Calculated properties

When the etch step (*O)SiF3 + HF(g) + NH3(g) → *OH + NH3(g) + SiF4(g) (HF breaking the last Si-O back bond, with NH3 as the proton's relay; once the site has reacted with 2 HF) on a-SiO2 (1.4 free OH nm⁻²) (at the Si that starts bonded to F at 1.56, F at 1.57, F at 1.58 and O at 1.59 Å, whose 1.59 Å bond breaks, 1.45 nm² cell) is calculated with r2SCAN+rVV10 (remark: one patch of a glass that a learned potential made; one site of one small amorphous model; the saddle covers only a later part of the step; the surface is metastable, as it has a lower form; so low a frequency is only rough), the lower limit of the transition-state imaginary vibrational frequency is 82 1/cm.